Computed values

| formula | observed | method | average linear CTE at 300 K from full quasi-harmonic PBEsol calculations [×10⁻⁶ K⁻¹] |
|---|---|---|---|
| γ-TiAl | TiAl (γ, P4/mmm): linear thermal expansion coefficient 11 10⁻⁶/K (polycrystal, 300 K) | PBEsol, fully quasi-harmonic | 9.8 |